First-principles data

tetragonal NTi<sub>2</sub> (P4<sub>2</sub>/mnm, no. 136), substitutional Cu on the N site by PBEsol on r²SCAN geometries (remark: not checked against measurements) => dissolution energy of Cu with bulk Cu and N<sub>2</sub> as reference states 7.40 eV
hydrogenated amorphous silicon carbon nitride (SiCN:H) with 21 at.% H (model composition Si<sub>46</sub>N<sub>32</sub>C<sub>26</sub>H<sub>28</sub>), one Kr atom, energetically preferred site in one glass model, centered 2.36 Å from the nearest atom of the unperturbed network, closest approach Kr–H at 2.42 Å by rev-vdW-DF2 on r²SCAN+rVV10 geometries (remark: not checked against measurements; the glass is a bond-switching model; bonds of the glass change; counted from a lower form of the glass) => ΔE<sub>sol</sub> (free gas → dissolved state, negative if exothermic) -0.25 eV
an extra Ru atom in amorphous silicon oxycarbide with 9% C and no H, charge +3, Fermi level at mid-gap, mean over cells' lowest sites by DFT (r2SCAN) (remark: not checked against measurements; the glass is a bond-switching model) => E<sub>sol</sub> vs. bulk Ru 9.05 eV, solution energy relative to a free ruthenium atom 2.78 eV
orthorhombic NiSi (Pnma, no. 62), substitutional Pt on the Ni site by optB86b-vdW on r²SCAN geometries (remark: not checked against measurements) => E<sub>sol</sub>(Pt), μ_Pt = E<sub>bulk</sub>(Pt), μ_Ni = E<sub>bulk</sub>(Ni) -0.17 eV
molybdenum interstitial in hydrogenated SiCN glass, 39 at.% hydrogen, +1 charge state, Fermi level at the middle of the gap, averaged over supercells using the most stable site in each by r²SCAN+rVV10 on r²SCAN geometries (remark: not checked against measurements; the glass is a bond-switching model; the glass settled further in some cells) => E<sub>sol</sub> vs. bulk Mo 3.64 eV, solution energy relative to a free molybdenum atom -2.35 eV
interstitial In in p-OSG (SiCOH), CH3/Si = 2/3, +2 charge state, Fermi level at the middle of the gap, averaged over supercells using the most stable site in each by DD-PBE0 on r²SCAN geometries (remark: not checked against measurements; the glass is a bond-switching model) => solution energy relative to a free indium atom 0.95 eV
hexagonal Ru (P6<sub>3</sub>/mmc, no. 194), substitutional Co by PBEsol on r²SCAN geometries (remark: not checked against measurements) => impurity formation energy of Co with μ_Co = E<sub>bulk</sub>(Co) 0.38 eV
hexagonal B<sub>2</sub>Ta (P6/mmm, no. 191), substitutional Co on the B site by RPBE on r²SCAN geometries (remark: not checked against measurements) => E<sub>sol</sub>(Co), μ_Co = E<sub>bulk</sub>(Co), μ_B = E<sub>bulk</sub>(B) -0.53 eV
hexagonal Pd<sub>2</sub>Si (P-62m, no. 189), O bound to the Pd vacancy, the lowest of the inequivalent Pd sites, O next to 2 Si, including the vacancy's formation, O taken from H2O with release of H2, removed Pd referred to the pure element by PBEsol on rescaled r²SCAN geometries (remark: not checked against measurements; the whole cell distorts, so it may depend much on the cell's size) => energy of solution ΔE<sub>sol</sub> (ZPE not included) 3.09 eV, ZPE-corrected solution energy (ZPE from r2SCAN) 2.87 eV
tetragonal MoSi<sub>2</sub> (I4/mmm, no. 139), substitutional Al on the Mo site, element-rich limits at μ<sub>i</sub> = μ<sub>i</sub>(pure element) or where a vacancy formation energy reaches zero, other compounds neglected by DFT (r2SCAN) (remark: not checked against measurements; may not be converged with the cell's size) => defect formation energy of dissolved Al, Mo-rich chemical potentials, bulk Al reference 3.81 eV, defect formation energy of dissolved Al, Si-rich chemical potentials, bulk Al reference 2.40 eV
orthorhombic CMo<sub>2</sub> (Pbcn, no. 60), substitutional Cu on the C site, element-rich limits at μ<sub>i</sub> = μ<sub>i</sub>(pure element) or where a vacancy formation energy reaches zero, other compounds neglected by DFT (r2SCAN) (remark: not checked against measurements) => defect formation energy of dissolved Cu, Mo-rich chemical potentials, bulk Cu reference 4.03 eV, defect formation energy of dissolved Cu, C-rich chemical potentials, bulk Cu reference 4.53 eV
a-SiOCN containing 11 at.% H (Si<sub>40</sub>O<sub>40</sub>N<sub>18</sub>C<sub>10</sub>H<sub>14</sub> cell), one H2 molecule, at the minimum-energy site of one simulation cell, centre 2.33 Å from the closest atom of the guest-free glass, closest contact H···H = 2.34 Å by PBE0-D3(BJ) on r²SCAN+rVV10 geometries (remark: not checked against measurements; the glass is a bond-switching model) => ΔE<sub>sol</sub> (free gas → dissolved state, negative if exothermic) -0.16 eV